DFT results

Ir(111) surface, no adsorbates or surface termination groups, reaction Cl* + SiMe3* → SiMe3Cl (ligand's removal by a reducing agent's fragment; following SiMe3Cl → SiMe3* + Cl*; the grafted Si is bonded to one Ir of the surface), periodic surface cell, 1.02 nm²
functional: rev-vdW-DF2//r²SCAN+rVV10
remark: not checked against measurements
forward activation energy: 1.37 eV
reverse barrier height with respect to the products in their adsorbed state: 0.83 eV

(101) surface of α-cristobalite SiO$_2$ with a single-silanol density of 4.9 nm⁻², etch step (*O)3ZrF + HCl(g) → (*O)2ZrClF···*OH (HCl adding across the Zr-O back bond; Zr in place of the reacting Si atom), supercell cross-section 1.63 nm²
functional: HSE06-D3(BJ)//r²SCAN+rVV10
remark: r2SCAN+rVV10 missed its lab check on barriers; a lower adsorbed state, with the proton already passed, may exist
ΔE‡ relative to the adsorbed reactants: 0.27 eV

low-density non-crystalline InGaZnO$_4$ (mass density 5.24 g/cm³), O atom (bonded to 2 In and 1 Ga; 2.01 Å from the defect) at interstitial H (charge +1; as a hydroxyl; nearest metals Ga at 2.4 Å, Zn at 2.4 Å, In at 3.1 Å, Ga at 3.3 Å and Ga at 3.3 Å)
functional: r2SCAN
remark: such values missed their lab check; a learned potential made the glass
electric quadrupole coupling constant C_Q of the O-17 nucleus: 4.24 MHz
asymmetry η$_Q$ of the quadrupole coupling tensor: 0.24

bare TiN(100), reaction [C4H9O3P]H* + MoF6 → [C4H9O3P]MoF5* + HF at a full inhibitor layer of butylphosphonic acid (bound by BuPO3H2 → PC4H10O3* + ½ H2; 5.6 per nm²), less one molecule per cell,, 1.78 nm² cell, gas at 10 Pa
functional: transition-state theory on optB88-vdW//r²SCAN+rVV10
remark: not checked against measurements; from a constrained structure, not a true saddle; the adsorbed precursor is ionized, so this holds only at about one per cell; the top may be a constrained point on the way into the layer; with estimated vibrations
Arrhenius activation energy at 400 °C, relative to the adsorbed state: 0.26 eV
log10[k(400 °C)/s⁻¹] for the adsorbed precursor state reacting: 10.2